First-principles data

| Formula | System | Functional | O–H distance in the transition state, breaking bond [Å] | Imaginary frequency of the transition state (magnitude, rigid slab) [cm⁻¹] | net charge on the adsorbate at the saddle point (Bader partitioning) [e] | Change in forward activation energy on including zero-point energy [eV] |
|---|---|---|---|---|---|---|
| decomposition of surface-bound CH₃CH₂OH to surface-bound CH₃CH₂O and H on Mo(110) with 1.7 coadsorbed C₆H₆ per nm² | lateral cell area: 1.75 nm² | rev-vdW-DF2 | 1.18 | 1036 | -0.38 | -0.17 |